DFT results

[DD-PBE0 on HSE06 geometries] cubic Y2O3 [Ia-3], Al on Y's site next to Hf on Y's site, charge 0, spin 1/2, on the Y site with 6 O at a mean 2.28 Å and the Y site with 6 O at a mean 2.28 Å, about C1 symmetry, nucleus: Y with 6 O at 2.24 to 2.38 Å, 3.79 Å from the atom with the most spin (remark: hardly checked against measurements for such a metal; the orbital term is left out, and may be large; the isotropic part lacks core polarization): ⁸⁹Y isotropic hyperfine coupling constant = -17.0 MHz, ⁸⁹Y uniaxial hyperfine constant (A∥ − a_iso)/2 = -2.30 MHz